amorphous In-Ga-Zn oxide (In:Ga:Zn = 4:2:3), O atom (bonded to 1 In, 1 Ga and 2 Zn; to 1 In, 1 Ga and 1 Zn without the defect; 2.86 Å from the defect) at interstitial H (charge -1; as H on metal; nearest metals Zn at 1.7 Å, In at 2.0 Å, Ga at 2.5 Å, Zn at 3.0 Å and In at 3.1 Å) by LAK on r2SCAN geometries (remark: such values missed their lab check; a learned potential made the glass; usually not the lowest form at this charge; includes a lasting rearrangement of the glass) -> NQCC C_Q for ¹⁷O -1.93 MHz
amorphous Ga2O3 (a-Ga2O3), O atom (bonded to 3 Ga at 1.82 to 1.89 Å), quenched, defect-free, sample ID 4 by LAK on r2SCAN geometries (remark: such values missed their lab check; a learned potential made the glass) -> NQCC C_Q for ¹⁷O 4.65 MHz
amorphous InGaZnO4 quenched at 3 K/ps, O atom (bonded to 1 In, 1 Ga and 2 Zn; 3.04 Å from the defect) at an O vacancy holding two H (charge 0; as two H on metals; the missing O was bonded to 2 In and 1 Zn; nearest metals In at 2.0 Å, In at 2.1 Å, Zn at 2.2 Å, Ga at 2.9 Å and Zn at 3.3 Å) by r2SCAN (remark: such values missed their lab check; a learned potential made the glass) -> NQCC C_Q for ¹⁷O 2.94 MHz, EFG tensor asymmetry 0.87
amorphous indium gallium zinc oxide with an atomic ratio of In:Ga:Zn = 2:1:1, O atom (bonded to 2 In and 1 Ga; 3.56 Å from the defect) at an O vacancy holding two H (charge 0; as two H on metals; the missing O was bonded to 4 In; nearest metals In at 1.9 Å, In at 2.4 Å, In at 2.6 Å, In at 3.5 Å and In at 3.6 Å) by HSE06 on r2SCAN geometries (remark: such values missed their lab check; a learned potential made the glass; includes a lasting rearrangement of the glass) -> NQCC C_Q for ¹⁷O 4.98 MHz
In-Ga-O in the amorphous phase (In:Ga at. ratio 1:1), O atom (neighbours Ga at 1.81 Å (which has 4 O), Ga at 1.83 Å (4 O), In at 2.19 Å (6 O); 1.63 Å from the defect) at an O vacancy (charge +2; the missing O was bonded to 1 In and 3 Ga; nearest metals In at 2.0 Å, Ga at 2.3 Å, Ga at 2.5 Å, Ga at 2.6 Å and Ga at 2.9 Å) by LAK on r2SCAN geometries (remark: such values missed their lab check; a learned potential made the glass) -> NQCC C_Q for ¹⁷O 4.06 MHz, EFG tensor asymmetry 0.73
amorphous In-Ga-Zn oxide (In:Ga:Zn = 1:3:2), O atom (bonded to 3 Ga; 2.53 Å from the defect) at an O vacancy holding one H (charge -1; as H on metal; the missing O was bonded to 2 Ga and 1 Zn; nearest metals Zn at 1.9 Å, Ga at 2.0 Å, Ga at 2.7 Å, Ga at 3.2 Å and In at 3.4 Å) by HSE06 on r2SCAN geometries (remark: such values missed their lab check; a learned potential made the glass; metals trap two of the electrons, and in HSE06 such forms are almost never as stable as charge +1) -> NQCC C_Q for ¹⁷O 6.29 MHz
amorphous indium gallium zinc oxide with an atomic ratio of In:Ga:Zn = 3:2:1, O atom (bonded to 1 In and 2 Ga; to 2 In and 2 Ga without the defect; 3.69 Å from the defect) at an O vacancy (charge 0; the missing O was bonded to 2 In and 1 Ga; nearest metals In at 1.7 Å, In at 1.8 Å, Ga at 2.4 Å, In at 3.0 Å and Ga at 3.4 Å) by LAK on r2SCAN geometries (remark: such values missed their lab check; a learned potential made the glass) -> NQCC C_Q for ¹⁷O 4.55 MHz
amorphous indium gallium zinc oxide with an atomic ratio of In:Ga:Zn = 3:1:2, O atom (bonded to 1 Ga and 2 Zn at 1.86 to 1.94 Å), quenched, defect-free, sample ID 5 by HSE06 on r2SCAN geometries (remark: such values missed their lab check; a learned potential made the glass) -> NQCC C_Q for ¹⁷O 5.28 MHz
amorphous indium gallium zinc oxide with an atomic ratio of In:Ga:Zn = 2:1:2, O atom (bonded to 2 In and 2 Zn at 1.94 to 2.26 Å) (the higher in coupling of 2 such), quenched, defect-free, sample ID 1 by LAK on r2SCAN geometries (remark: such values missed their lab check; a learned potential made the glass) -> NQCC C_Q for ¹⁷O 1.89 MHz
In-Zn-O in the amorphous phase (In:Zn at. ratio 1:1), O atom (bonded to 3 In and 1 Zn at 1.94 to 2.21 Å), quenched, defect-free, sample ID 4 by r2SCAN (remark: such values missed their lab check; a learned potential made the glass) -> NQCC C_Q for ¹⁷O -2.38 MHz, EFG tensor asymmetry 0.50
In-Ga-O in the amorphous phase (In:Ga at. ratio 1:2), O atom (bonded to 2 In and 1 Ga; 3.72 Å from the defect) at interstitial H (charge +1; as a hydroxyl; nearest metals Ga at 2.5 Å, In at 2.6 Å, In at 2.6 Å, In at 2.9 Å and In at 2.9 Å) by LAK on r2SCAN geometries (remark: such values missed their lab check; a learned potential made the glass; includes a lasting rearrangement of the glass) -> NQCC C_Q for ¹⁷O 3.95 MHz
In-Zn-O in the amorphous phase (In:Zn at. ratio 1:3), O atom (bonded to 4 Zn; 3.85 Å from the defect) at an O vacancy (charge +2; the missing O was bonded to 2 In and 2 Zn; nearest metals In at 2.1 Å, Zn at 2.6 Å, Zn at 2.6 Å, In at 2.7 Å and Zn at 3.2 Å) by HSE06 on r2SCAN geometries (remark: such values missed their lab check; a learned potential made the glass; includes a lasting rearrangement of the glass) -> NQCC C_Q for ¹⁷O 1.97 MHz
In-Ga-O in the amorphous phase (In:Ga at. ratio 3:1), O atom (bonded to 4 In; 2.47 Å from the defect) at an O vacancy (charge +2; the missing O was bonded to 2 In and 1 Ga; nearest metals In at 2.4 Å, In at 2.5 Å, Ga at 3.0 Å, In at 3.2 Å and Ga at 3.4 Å) by HSE06 on r2SCAN geometries (remark: such values missed their lab check; a learned potential made the glass) -> NQCC C_Q for ¹⁷O -2.36 MHz
Ga-Zn-O in the amorphous phase (Ga:Zn at. ratio 1:2), O atom (bonded to 2 Ga and 2 Zn; 3.11 Å from the defect) at interstitial H (charge -1; as a hydroxyl; nearest metals Ga at 2.3 Å, Zn at 2.3 Å, Zn at 2.4 Å, Zn at 2.6 Å and Zn at 2.7 Å) by LAK on r2SCAN geometries (remark: such values missed their lab check; a learned potential made the glass; metals trap two of the electrons, and in HSE06 such forms are almost never as stable as charge +1; includes a lasting rearrangement of the glass; the sign means little, as η is near 1) -> NQCC C_Q for ¹⁷O 3.47 MHz
amorphous indium gallium zinc oxide with an atomic ratio of In:Ga:Zn = 2:2:1, O atom (bonded to 3 In and 1 Zn at 2.09 to 2.19 Å), quenched, defect-free, sample ID 6 by r2SCAN with semicore states (remark: such values missed their lab check; a learned potential made the glass) -> NQCC C_Q for ¹⁷O 2.27 MHz
amorphous In-Zn oxide (In:Zn = 2:1), O atom (bonded to 2 In and 2 Zn; 3.45 Å from the defect) at interstitial H (charge +1; as a hydroxyl; nearest metals Zn at 2.7 Å, In at 2.7 Å, In at 2.9 Å, Zn at 3.0 Å and In at 3.2 Å) by r2SCAN (remark: such values missed their lab check; a learned potential made the glass) -> NQCC C_Q for ¹⁷O 3.39 MHz, EFG tensor asymmetry 0.18
amorphous indium gallium zinc oxide with an atomic ratio of In:Ga:Zn = 1:4:1, O atom (bonded to 2 Ga and 1 Zn; 3.14 Å from the defect) at an O vacancy holding two H (charge +2; as one H on metal and a hydroxyl; the missing O was bonded to 1 In and 2 Ga; nearest metals Ga at 1.6 Å, Ga at 2.0 Å, In at 2.6 Å, Ga at 3.2 Å and Ga at 3.3 Å) by LAK on r2SCAN geometries (remark: such values missed their lab check; a learned potential made the glass) -> NQCC C_Q for ¹⁷O 4.12 MHz
amorphous indium gallium zinc oxide with an atomic ratio of In:Ga:Zn = 5:1:3, O atom (bonded to 2 In and 1 Zn; to 2 In, 1 Ga and 1 Zn without the defect; 1.68 Å from the defect) at an O vacancy holding one H (charge +1; as H on metal; the missing O was bonded to 3 In and 1 Zn; nearest metals In at 2.0 Å, In at 2.2 Å, Zn at 2.2 Å, In at 2.7 Å and In at 3.5 Å) by HSE06 on r2SCAN geometries (remark: such values missed their lab check; a learned potential made the glass) -> NQCC C_Q for ¹⁷O 3.11 MHz
amorphous indium gallium zinc oxide with an atomic ratio of In:Ga:Zn = 1:1:4, O atom (bonded to 2 In, 1 Ga and 1 Zn; 2.59 Å from the defect) at interstitial H (charge +1; as a hydroxyl; nearest metals Zn at 2.4 Å, Zn at 2.4 Å, Zn at 2.5 Å, Zn at 2.7 Å and Zn at 2.8 Å) by HSE06 on r2SCAN geometries (remark: such values missed their lab check; a learned potential made the glass) -> NQCC C_Q for ¹⁷O -2.46 MHz